First-principles data

Q: What does PBE+D3(BJ) give for monoclinic GeSSe (Pc) (remark: doubtful: it includes the strain energy of another functional's geometry)?
A: The energy relative to the I212121 ordering is 0.692 meV atom⁻¹.

Q: What does Tersoff (force field) give for monoclinic SiGe (Cm)?
A: The energy relative to the I212121 ordering is 0.330 meV atom⁻¹.